First-principles data

r2SCAN+rVV10 gives Br5Sn2Tl (1 1 1) (#140) a surface energy σ of 0.26 J m-2.
r2SCAN predicts that AsO5Ta (#36) has a V/N of 15.6 Å³/atom.
r2SCAN predicts that Be2Nb2O7 (#2) has a V/N of 10.4 Å³/atom.
r2SCAN gives the (201) surface of Na2Sn2S3 (Cm) a surface energy σ of 0.34 J m-2.
r2SCAN+U gives Ti4V2O11 (P-1) a rigidity modulus of 93 GPa and an E of 243 GPa.
r2SCAN gives BiSb7O19 (Pc) a B0 of 137 GPa.
r2SCAN+rVV10 predicts that Cd2MgP2 (#156) has a net magnetization of 0.00 μB/atom.
r2SCAN predicts that Ca3LiNi8O16 (0 0 1) (#1) has a surface energy σ of 1.18 J m-2.
r2SCAN predicts that W12Si23Bi4As (I4/mmm) has a heat of formation of -0.25 eV/atom.
r2SCAN gives Ta5GaSn2 (I4/mcm) a ρ of 13.91 g/cm3, an energy above the lowest-energy combination of other phases of 25 meV/atom, a crystal binding energy relative to isolated atoms of 6.23 eV/atom and a density of states at the Fermi level of 0.57 per eV per atom.
HSE06 gives Si5C2N4 (P31m) (temperature: 300, grain: 20) a phonon thermal conductivity along c at 300 K from Boltzmann transport calculations with the HSE06 hybrid functional of 228.08 W/m-K.
HSE06 gives NaSe4Y3 (#65) a calculated bandgap energy of 0.00 eV.
PBEsol predicts that KNa2O4P (#33) has a V/N of 14.0 Å³/atom.
linear response in PBEsol gives AlNb6Ni (#200) a λep of 2.58.
r2SCAN+rVV10 gives HgSn3SbAs (P21/m) a ρ of 7.90 g/cm3, an energy above the lowest-energy combination of other phases of 69 meV/atom, a crystal binding energy relative to isolated atoms of 2.80 eV/atom and a density of states at the Fermi level of 0.40 per eV per atom.
r2SCAN predicts that the (011) surface of Cs3VO4 (Pmmn) has a surface energy σ of 0.22 J m-2.
r2SCAN gives As4Ga2SiZn (#121) (temperature: 300) a largest eigenvalue of κ_lat (r2SCAN, phonon BTE, T = 300 K) of 25.52 W/m-K, an average lattice thermal conductivity κL at 300 K without isotope scattering (Boltzmann transport equation, r2SCAN) of 25.98 W/m-K, a Γ_4ph/Γ_total of heat-carrying phonons at 300 K (r2SCAN, BTE) of 9.0 %, a phonon mean-free-path at a normalised accumulated thermal conductivity of 0.5 at 300 K (Peierls–Boltzmann equation, r²SCAN) of 246.2 nm, a BTE-calculated LTC along the a axis at 300 K using r2SCAN of 25.52 W/m-K and a lattice thermal cond. κ_latt ∥ b (T = 300 K, r2SCAN, Boltzmann eq.) of 25.52 W/m-K.
r2SCAN predicts that a (1 1 0) slab of fischesserite (Ag3AuSe2) has an ionization energy of 4.86 eV.
r2SCAN predicts that AlLi2 (#71) has a heat of formation of -0.11 eV/atom.
PBEsol gives Cu5Rb3Se5 (#20) a heat of formation of -0.47 eV/atom.
r2SCAN gives antiperovskite Mg3NP (3 1 0) a surface energy σ of 1.34 J m-2.
harmonic phonons (r2SCAN, with PBEsol+U's Born charges) predicts that Li3MgNiO2F3 (P4/nmm) has a r2SCAN-calculated lowest optical vibrational frequency at Γ (minus sign for imaginary modes) of 75 cm-1, a r2SCAN frequency of the highest-lying Γ phonon before the LO-TO correction of 665 cm-1, a softest cell-doubling zone-boundary phonon in r2SCAN (imaginary frequencies given as negative) of 32 cm-1, a largest imaginary phonon frequency (r2SCAN, given as negative, 0 if none) of 0 cm-1, an upper limit of the r2SCAN phonon spectrum of 687 cm-1 and a r2SCAN phonon frequency averaged over all modes of 337 cm-1.
HSE06 with spin-orbit coupling predicts that CuCd3AlTe5 (P1) has a calculated bandgap energy of 1.46 eV.
r2SCAN+rVV10 predicts that Ag2HgSSe3Si (#8) has a net magnetization of 0.00 μB/atom.
r2SCAN predicts that CuGaGeP4Si (1 0 2) (#82) has a surface energy σ of 1.01 J m-2.
vdW-DF3-opt2 gives Bi3Na4 (#71) a ρ of 6.04 g/cm3, an energy above the lowest-energy combination of other phases of 26 meV/atom and a density of states at the Fermi level of 0.36 per eV per atom.
HSE06 with spin-orbit coupling gives As8Cd3Ge2Si2Zn (#81) (donors: 10, acceptors: 10, bias: 0.3) a calculated excess of the smallest direct bandgap over the fundamental bandgap of 0.00 eV and an n-region electron density-of-states mass mde of 0.22 m0.
r2SCAN gives PaRhSn (#189) a degree of current spin polarization (negative when minority-spin dominated) of 2 %, a minimum directional plasma frequency of 1.39 eV, a largest principal plasma frequency of 2.99 eV, a bulk resistivity times mean free path, ρ0λ of 27.4 10⁻¹⁶ Ω m², a best-axis ρλ product of 13.2 10⁻¹⁶ Ω m² and a resistivity × electron MFP, worst axis of 59.3 10⁻¹⁶ Ω m².
Boltzmann equation in PET-MAD, on a structure that the potential relaxed and DFT didn't gives Be2SeTe (#115) (temperature: 300) an average lattice thermal conductivity at 300 K from the Boltzmann transport equation with a machine-learned potential of 37.20 W/m-K, a BTE-calculated κ_latt in the direction of easiest heat flow at 300 K (ML interatomic potential) of 44.28 W/m-K, a Boltzmann-transport lattice thermal conductivity κl along the poorest-conducting direction at 300 K from a machine-learned force field of 23.04 W/m-K, a MLIP-based Boltzmann-transport lattice thermal conductivity anisotropy (highest/lowest direction) at 300 K of 1.92, an average isotopically pure lattice thermal conductivity at 300 K (BTE, machine-learning potential) of 52.85 W/m-K and a mean frequency-normalised phonon linewidth at 300 K from MLIP-based Boltzmann transport of 0.31 %.
r2SCAN predicts that Hf2Ir3TiZn3 (1 3 0) (#63) has a surface energy σ of 1.76 J m-2.
r2SCAN+rVV10 gives As3SbSn2Zn2 (#5) a largest eigenvalue of κ_lat (r2SCAN, phonon BTE, T = 300 K) of 13.47 W/m-K.
r2SCAN gives a (1 0 1) slab of ZnAs (zinc monoarsenide) (#61) a surface energy σ of 0.58 J m-2.